| compound | space group | case | functional | remark | E_vac − E_VBM [eV] |
|---|---|---|---|---|---|
| Sc3AuO6 | P-1 | (100) surface, 6.4 Å film | r²SCAN+D3(BJ) | - | 6.15 |
| wolframite-type scandium tantalate | P2/c, no. 13 | (110)-oriented surface, 7.3 Å thick film | LDA | - | 6.91 |
| CuAlSSe | Cc, no. 9 | (010)-oriented surface, 3.8 Å thick film | LDA | - | 6.12 |
| AgF2H | R-3m, no. 166 | (11-20)-oriented surface, 9.2 Å thick film | r²SCAN | - | 5.98 |
| AgCd2AlO4 | I-42m, no. 121 | (100)-oriented surface, 5.1 Å thick film | r²SCAN+rVV10 | - | 6.36 |
| Tl2MnSnCl6 | R-3, no. 148 | (10-10)-oriented surface, 8.6 Å thick film | HISS | not the ground state | 6.97 |
| Mg2ZnS2Se | Cmc21, no. 36 | (100)-oriented surface, 6.0 Å thick film | HISS | - | 6.70 |
| zirconium oxide | C2/m, no. 12 | (010)-oriented surface, 16.3 Å thick film | PBEsol | - | 6.47 |